crystal, symmetry, functional, result
rhombohedral CsBO2, "R-3c, No. 167", DFT-r2SCAN, quadrupole coupling size (B) 2.39 MHz; highest NQR line (B) 1.31 MHz
hexagonal Ce3MgAlS7, "P63, No. 173", DFT-r2SCAN, quadrupole coupling size (Al) 1.20 MHz; highest NQR line (Al) 0.359 MHz
monoclinic Rb2PuI4Cl2, "C2/m, No. 12", r2SCAN+U, quadrupole coupling size (I) 318 MHz; highest NQR line (I) 92.6 MHz; field gradient Vzz (Cl) 4.95 ×10²¹ V/m²; field gradient's asymmetry (Cl) 0.29; quadrupole coupling size (Cl) 9.78 MHz; highest NQR line (Cl) 4.96 MHz
rhombohedral CaPtAl4Ge2, "R-3m, No. 166", DFT-r2SCAN, quadrupole coupling size (Ge) 4.56 MHz; highest NQR line (Ge) 0.761 MHz
orthorhombic Na2CuMnF8, "Cmmm, No. 65", r2SCAN+U, quadrupole coupling size (Cu) 87.6 MHz; highest NQR line (Cu) 45.4 MHz; field gradient Vzz (Mn) -2.49 ×10²¹ V/m²; field gradient's asymmetry (Mn) 0.46; quadrupole coupling size (Mn) 19.8 MHz; highest NQR line (Mn) 5.74 MHz
monoclinic PdCuAg4, "C2/m, No. 12", DFT-r2SCAN, quadrupole coupling size (Cu) 8.06 MHz; highest NQR line (Cu) 4.03 MHz
tetragonal Fr4OBr2, "I4/mmm, No. 139", r2SCAN+rVV10, quadrupole coupling size (Br) 22.8 MHz; highest NQR line (Br) 11.4 MHz
tetragonal InBi, "P4/nmm, No. 129", r2SCAN+rVV10, quadrupole coupling size (Bi) 68.3 MHz; highest NQR line (Bi) 11.4 MHz